Simulation summary

Task: estimate the rSCAN result for Co2TaTiSi2(100) (Pmn2_1) (7.3 Å film).
Answer: workfunction 4.69 eV

Task: estimate the TASK result for PbSiC2 (P3m1).
Answer: calculated widest gap in the density of states around EF 0.553 eV and calculated HOMO-LUMO gap 0.553 eV

Q: What does DFT (LDA) give for orthorhombic PtSi(010) (3.6 Å film) (remark: doubtful: it includes the strain energy of another functional's geometry)?
A: The specific surface energy is 1.44 J/m^2.

Experiment gives Hf0.5Ti0.5O2 (orthorhombic, Pbcn) an optical gap of 3.42 eV (film, as deposited, indirect allowed transition, XPS Hf:Ti 0.48:0.52, optical absorption).
Q: What does DFT (r2SCAN) give for ordered Hf0.5Ti0.5O2 (P2_12_12)?
A: The calculated band gap is 3.13 eV.

Task: estimate the DFT-PBEsol result for a substitutional Mg impurity at the In site (Mg_In) in fluorite-type In2Pt (12.5% Mg).
Answer: cell parameter a 6.344 Å, average nearest-neighbor distance at the 4-coordinate dopant site 2.749 Å and change in average atomic volume -0.747 %

Q: What does revTPSS give for ReMoS3Te (P3m1)?
A: The DOS near EF (about ±0.4 eV) is 0.316 states/eV per atom.

Task: estimate the DFT (r2SCAN) result for a sheet of Sn2Ge2Te3Se (remark: doubtful: it includes the strain energy of another functional's geometry).
Answer: enthalpy of mixing from the two-dimensional end members SnGeSe2 and SnGeTe2 of the same structure type 13.86 meV/atom

Q: What does DFT (LDA) give for ordered YCI0.5Br0.5 (Cm)?
A: The DOS near EF (about ±0.2 eV) is 0.287 states/eV per atom.

Q: What does DFT (LDA) give for the (110) surface of Li2AgSn (Fm-3m) (8.9 Å film)?
A: The average nearest-neighbor distance ⟨dNN⟩ is 2.785 Å and the film thickness measured between the outermost atomic centers is 7.769 Å.

Task: estimate the DFT-PBEsol result for TaCu3Se2S2 (Cmm2).
Answer: heat of formation -0.56 eV atom⁻¹

Q: What does DFT-PBEsol give for a thin (11-20)-oriented layer of TaN (about 7 Å thick, with Nb for the outermost Ta)?
A: The DOS near EF (about ±0.2 eV) is 0.525 states/eV per atom.

Experimentally, TlI (Cmcm) has an ionisation energy of 5.6 eV (photoelectric emission).
Task: estimate the DFT-PBEsol result for CsCl-type TlI(110) (11.9 Å film).
Answer: E_vac − E_VBM 5.40 eV